Formula	Case	Theory	Remark	Surface formation energy [J m-2]
(-201) surface of θ (C2/m) Al2O3	μ_H2O − E_H2O(gas) = -1.0 eV at 0 K, lowest-energy termination among those considered	r2SCAN+rVV10	this method missed its lab check	0.75